With HSE06@PBE, we obtain for a sheet of WSSe (remark: doubtful) an electron affinity χ of 3.6 eV.
Calculations on Mg3S2Se (space group P-3m1, no. 164) with HSE06 yield a calculated Eg of 2.9 eV.
With PBE, we obtain for ordered Hf0.5Ti0.5Si (space group P21/m, no. 11) (remark: doubtful: it includes the strain energy of another functional's geometry) a ΔEf of -0.8 eV atom⁻¹.
With PET-OMat-S (machine-learned potential), we obtain for Ga4SbPAs2 (space group Pm, no. 6) (1 + 1 superlattice) a bulk modulus B0 of 57 GPa.
Calculations on MgZnSi2S6 (space group P1, no. 1) (2 + 2 superlattice) with PBEsol yield an average distance d_avg from Mg to the 4 nearest atoms of 2.456 Å.
With LDA, we obtain for WReP2 (space group Pmm2, no. 25) an average DOS within approximately ±0.4 eV of the Fermi level of 0.463 states/eV per atom.
Calculations on ordered W0.5Mo0.5S2 (space group P-6m2, no. 187) with GFN1-xTB (tight binding) (remark: doubtful: it relaxed to a cell whose proportions differ from the given one's by over 8%) yield a mean atomic volume of 17 A^3/atom.
Calculations on ordered Sc0.5In0.5N (space group P3m1, no. 156) (2 + 2 superlattice) with PBEsol yield a harmonic average of the effective mass of holes over crystal directions of 0.548 m_e.